formula	case	method	²⁷Al quadrupolar coupling constant [MHz]	Voronoi spin population of the atom [electrons]
AlN	boron–carbon complex (B(Al)–C(N)), charge 0, spin 1/2, about C1 symmetry, nucleus: Al with 3 N at 1.87 to 1.91 Å and 1 C at 2.02 Å, 2.02 Å from the atom with the most spin	DD-PBE0 on HSE06 geometries	4.02	0.028
sapphire (Al2O3)	nitrogen–zinc complex (N(O)–Zn(Al)), charge -1, spin 1/2, about C1 symmetry, nucleus: Al with 1 N at 1.86 Å and 5 O at 1.86 to 2.01 Å, 1.86 Å from the atom with the most spin	PBEsol on HSE06 geometries	-9.07	0.001